DFT results

compound & system & functional & remark & result \\
\hline
gas-phase reaction TaBr4 → TaBr3 + Br & - & a collision-limit estimate on ωB97M-V//PBE0-D3(BJ) & not checked against measurements; a ground state's spin is unsure & log10 of an upper bound on the high-pressure rate constant in s⁻¹ (200 °C) -21.7; log10 of an upper bound on the high-pressure rate constant in s⁻¹ (300 °C) -14.9; log10 of an upper bound on the high-pressure rate constant in s⁻¹ (400 °C) -10.1 \\
F-43m SiGe containing 7.3×10²⁰ cm⁻³ of Bi_Ge defects (3.12% of Ge sites) & periodically doped ordered alloy, neutral impurities, r2SCAN cell parameters from before doping, excluding SOC & HSE06 on r²SCAN geometries & not checked against measurements & Fermi level above the conduction band edge 0.221 eV \\
diamond cubic silicon & Mn interstitial defect (Mn_i), charge +2, spin 5/2, about Td symmetry, nucleus: Si with 4 Si at 2.35 Å, 4.82 Å from the atom with the most spin, mean of 4 alike & r²SCAN on HSE06 geometries & - & net spin on the atom (in its Voronoi cell) 0.023 electrons \\
bare C54-TiSi2(001) & surface Ti atom (bonded to 7 Si, and to O of the adsorbate; 0.1 Å above the adsorbate-free surface's top heavy atom; one of 2 alike) beside intact adsorbed RuO4, coverage 0.64 per nm² & RPBE ΔSCF on r²SCAN+rVV10 geometries & its lab check passed, but had no case like this; the thin slab distorts; the surface is metastable, as it has a lower form; partly dissociated, with a bond stretched by over 18%; its calibration, in a metal, may not carry over; at best metastable, as a reacted form is lower; a bond of the surface opens & core-level Ti 2p3/2 binding energy (from the Fermi level, calibrated to one measured line) 454.14 eV \\